Simulation summary

Task: estimate the DFT (PBE) result for the (112̄0) surface plane of HfWN₂ (space group P6̄m2) (t_film = 8.8 Å).
Answer: surface energy γ 2.30 J/m²